First-principles data

* reaction SiH3CH3* → CH3* + SiH3* on Ni/Si-terminated NiSi(111) precovered with 1.9 Me-amd per nm², 1.54 nm² cell, Me-amd: N,N'-dimethylacetamidinate: optB88-vdW//rev-vdW-DF2 (remark: not checked against measurements; the layer rearranges into a higher form than its reference, and a lower one may exist; the search may have missed a lower arrangement of the layer) energy of reaction with all species adsorbed separately -0.61 eV
* the reaction N2H4* → NH2NH* + H* on Mo(321) precovered with 2.4 (Cp) per nm², 1.67 nm² cell: r²SCAN+rVV10//rev-vdW-DF2 (remark: not checked against measurements; the layer has a lower arrangement that the search missed) energy of reaction with all species adsorbed separately -0.96 eV
* the reaction H2O* + I* → HI* + OH* on Si-terminated HfSi(210) (axes b < c < a): RPBE//rev-vdW-DF2 (remark: not checked against measurements) energy of reaction with all species adsorbed separately 0.79 eV
* hybrid organosilica glass (SiCOH) with CH₂ substituted for one in four bridging oxygens (simulation cell Si₃₂C₁₆O₄₈H₃₂), reaction Si-C + CH3OH → Si-OCH3 + H-C of one molecule with one Si-C bond, one bond chosen as representative, 1.85 Å long, coordination 2 O + 2 C at the attacked Si and 2 H + 2 Si at the leaving C, angles to the bond at that C 109°, 109°, 110°: r²SCAN on r²SCAN+rVV10 geometries (remark: the same calculation in r2SCAN+rVV10 missed its lab check on reaction energies; the glass is a bond-switching model) E(product) − E(empty glass) − E(free molecule) 0.45 eV